Simulation summary

gaseous SiH2(NHtBu)2, name: bis(tert-butylamino)silane (BTBAS) | binary-encounter-Bethe (BEB) theory on Hartree-Fock orbitals with an ωB97M-V threshold (remark: not checked against measurements) | maximum of the total ionization cross section σ_ion(E) for electron collisions 28.9 Å² | E(σ_max) for electron-impact ionization 76 eV
monoclinic HfO2 (space group P21/c), La on Hf's site next to interstitial H, charge +1, spin 1/2, about C1 symmetry, nucleus: Hf with 7 O at 2.02 to 2.28 Å, 3.91 Å from the atom with the most spin | DD-PBE0 on HSE06 geometries (remark: the isotropic part lacks core polarization) | A_iso(¹⁷⁷Hf) 4.50 MHz | axial hyperfine constant b of hafnium-177 with A∥ = a + 2b 3.35 MHz
the reaction SiClN(CH3)2* → SiN(CH3)2* + Cl* on Si-terminated tetragonal MoSi2(112) | rev-vdW-DF2 (remark: this method missed its lab check) | E_a from the adsorbed reactant 0.43 eV
one Ir atom on free-standing single-layer 1T-PtSe2 with one Pt atom removed | r2SCAN+rVV10 (remark: not checked against measurements; a trap on the path costs more to leave; from below, a trap on the path costs more to leave; the highest hop lies on one face, not in the crossing; leaving the opening costs more) | E_b(top→bottom) through the sheet, referenced to the landing site 0.09 eV | through-layer migration barrier for an atom landing on the lower face, relative to its landing site 1.87 eV
the gas-phase dissociation MnCp → Mn + Cp | CCSD(T)//ωB97X-D3(BJ) (remark: not checked against measurements) | BDE(0 K) 2.53 eV
gaseous Si(CF3)2, name: bis(trifluoromethyl)silicon | binary-encounter-Bethe (BEB) theory on Hartree-Fock orbitals with an ωB97M-V threshold (remark: not checked against measurements) | maximum of the total ionization cross section σ_ion(E) for electron collisions 10.8 Å² | E(σ_max) for electron-impact ionization 112 eV
interfacial Al in the Mo(110)/SiO2(0001) coincidence interface (crystalline SiO2, α-quartz structure, O-terminated), one solute atom per 1.19 nm², matched at 17:6 surface cells, rotated by 4.7°, SiO2 strained by -0.9% and -4.3% | r²SCAN (remark: not checked against measurements; an idealized interface, with no sites tried inside the SiO2; the partner has distorted; the conductor would break within itself first; the fracture surfaces are metastable; the bare oxygen-rich face may have a lower form) | ΔE_seg (free surface) for a solute moving from a bulk Mo substitutional site onto the Mo fracture surface, negative if bound -0.94 eV
Cl-covered Si(001)-2×1, reaction GeH4(g) + Cl* → GeH3* + HCl(g) (exchange with a surface group; the two bonds swap partners) at a surface Ge atom next to Si, 2.36 nm² cell | r2SCAN+rVV10 (remark: not checked against measurements) | reactant adsorption energy (negative if bound) -0.14 eV | overall reaction energy, from separated reactants to separated products 0.09 eV | energy of the adsorbed products relative to the separated reactants, before desorption 0.21 eV
amorphous indium gallium zinc oxide with an atomic ratio of In:Ga:Zn = 3:1:1, O atom (bonded to 3 In; to 3 In and 1 Zn without the defect; 3.12 Å from the defect) at an O vacancy (charge 0; the missing O was bonded to 2 In and 1 Zn; nearest metals In at 1.3 Å, In at 2.2 Å, Zn at 2.8 Å, Ga at 3.2 Å and In at 3.5 Å) | r²SCAN (remark: not checked against measurements; a learned potential made the glass; includes a lasting rearrangement of the glass; with the core hole its sign may differ) | ΔE_B(O 1s, initial state) with respect to the pristine-film O average -0.31 eV | initial-state ΔBE(O 1s) vs. the same atom without the defect -0.11 eV
a-InZnO (In:Zn = 5:1), O atom (bonded to 3 In and 1 Zn at 2.03 to 2.36 Å), defect-free, quenched sample 1 | r²SCAN (remark: such values missed their lab check; a learned potential made the glass) | NQCC C_Q for ¹⁷O 2.16 MHz | asymmetry parameter of the nuclear quadrupole interaction 0.71
single Rh adatom on bare CoSi2(111), ending in a Si-Co-Si trilayer | rev-vdW-DF2 (remark: the same calculation in r2SCAN+rVV10 missed its lab check on barriers) | surface migration energy by the hopping mechanism, easiest direction 1.776 eV
gaseous RhF2(OH), name: difluoro(hydroxo)rhodium | ωB97X-D3(BJ) | Rh(center)–F(ligand) distance 1.836 Å | Rh-O internuclear distance 1.843 Å | bond angle ∠(F–Rh–F) 161 degrees | smallest ∠(F–Rh–O) 99 degrees | maximum F–Rh–O valence angle 100 degrees
NTi (space group Fm-3m), O at a vacancy trap on the Ti sublattice, O next to 3 Ti and 4 N | r²SCAN | shortest O-Ti interatomic distance 1.92 Å | shortest O-N interatomic distance 2.11 Å | off-centre distance of oxygen from the closest ideal titanium site (vacated) 1.30 Å
t-phase HfO2 (P42/nmc) with 3.12% Be (cation-site basis) and 1.56% compensating O vacancies (O-site basis), clamped to the polar phase's (111) plane at 0% biaxial strain, in its own lowest orientation, one quasi-random Hf31BeO63 cell | LDA (remark: not checked against measurements; the tetragonal cell is distorted, and is tetragonal only on average) | smallest of the three pseudocubic lattice parameters 5.003 Å | intermediate-length cell edge in the pseudocubic setting 5.021 Å | long-axis lattice parameter of the pseudocubic cell 5.107 Å
fcc Cu, substitutional chromium | r²SCAN | local magnetic moment on the solute atom 3.4 μ_B | defect-induced magnetic moment change ΔM 4.1 μ_B
gas-phase ion-pair formation e⁻ + S(OH)(OEt) → S(OEt)⁺ + OH⁻ + e⁻ | r2SCAN-D4//ωB97X-D3(BJ) (remark: not checked against measurements) | thermochemical reaction threshold ΔE(0 K) 9.89 eV